DFT results

LAK on r2SCAN geometries run on amorphous In-Ga-Zn oxide (In:Ga:Zn = 2:3:1), hydroxyl's O at interstitial H (charge +1) (remark: such values missed their lab check; a learned potential made the glass; some sites aren't minima in HSE06; some sites include a lasting rearrangement of the glass) finished: mean ¹⁷O abs(C_Q), 6 sites bonded to 3 In = 5.45 MHz, ¹⁷O C_Q magnitude (mean of the 9 sites with 1 In and 1 Ga neighbors) = 6.32 MHz, ¹⁷O C_Q magnitude (mean of the 3 sites with 1 In and 2 Ga neighbors) = 4.94 MHz, mean ¹⁷O abs(C_Q), 4 sites bonded to 1 In, 1 Ga and 1 Zn = 5.54 MHz
LAK on r2SCAN geometries run on amorphous In-Zn-O with In:Zn = 5:1, O atom (bonded to 2 In and 1 Zn; 3.86 Å from the defect) at an O vacancy (charge +2; the missing O was bonded to 3 In; nearest metals In at 1.9 Å, In at 2.0 Å, In at 2.2 Å, In at 3.7 Å and In at 3.9 Å) (remark: such values missed their lab check; a learned potential made the glass) finished: ¹⁷O quadrupole coupling C_Q (eQV_zz/h) = 4.16 MHz
r2SCAN run on tin segregated at the Ru(0001)∥O-terminated α-quartz SiO2(0001) coincidence interface, area per solute 0.82 nm², supercell with 13:4 surface cells, rotation angle 13.9°, in-plane strains in SiO2 of -0.9% and -0.9% (remark: not checked against measurements; an idealized interface, with no sites tried inside the SiO2) finished: segregation energy at the preferred site with respect to the substitutional position in bulk Ru (negative = exothermic) = -1.38 eV
HSE06 ΔSCF on r2SCAN geometries run on amorphous Ga2O3, O atom (neighbours Ga at 1.84 Å (which has 4 O), Ga at 1.96 Å (4 O), Ga at 2.08 Å (6 O); 2.44 Å from the defect) at interstitial H (charge -1; as H on metal; nearest metals Ga at 1.6 Å, Ga at 1.9 Å, Ga at 2.9 Å, Ga at 3.0 Å and Ga at 3.4 Å) (remark: not checked against measurements; a learned potential made the glass; usually not the lowest form at this charge; includes a lasting rearrangement of the glass; without the cell's charged background, about 0.2 eV higher per unit of positive charge) finished: ΔEB(O 1s) with respect to the pristine-film O average = -0.91 eV
PBEsol run on a (111) superlattice of rock-salt SrO and BaO, 3 and 1 cation planes in turn, stress-free, space group R-3m, pseudocubic axes a ≤ b ≤ c, single domain at 0 K and fixed strain (remark: not checked against measurements) finished: orientationally averaged static dielectric constant = 27.1, zero-frequency relative permittivity along the layer normal = 25.6, static relative permittivity along the a axis = 27.1, static κ along the b axis = 27.1, static dielectric constant along c = 27.1
r2SCAN run on a-In–Ga–Zn–O with cation ratio In:Ga:Zn = 2:1:2, In atom (with a share of the trapped electrons; neighbours O at 2.03, 2.16 and 2.19 Å; nearest metal Zn at 2.69 Å; 1.64 Å from the defect) at an O vacancy with one H 3.5 Å away (charge -1; as H on metal; the missing O was bonded to 2 In and 1 Zn; the metals nearest to the vacant site are In at 1.6 Å, Zn at 1.7 Å, Zn at 1.8 Å, In at 3.6 Å and Zn at 4.0 Å) (remark: such values missed their lab check, which had only other elements; a learned potential made the glass; metals trap two of the electrons, and in HSE06 such forms are almost never as stable as charge +1) finished: nuclear quadrupole interaction constant C_Q(¹¹⁵In) = -353 MHz, asymmetry ηQ of the quadrupole coupling tensor = 0.55
r2SCAN run on amorphous In-Zn-O with In:Zn = 1:3, O atom (bonded to 4 Zn at 1.89 to 2.08 Å), melt-quench model no. 5, without defects (remark: such values missed their lab check; a learned potential made the glass) finished: ¹⁷O quadrupole coupling C_Q (eQV_zz/h) = 2.46 MHz, asymmetry ηQ of the quadrupole coupling tensor = 0.08
DD-RSH-CAM run on 2H-MoTe2 [P63/mmc], interstitial Li (remark: a lower state may be missing; this method missed its lab check) finished: maximum stable charge state = 1 e, lowest stable charge state = 0.00 e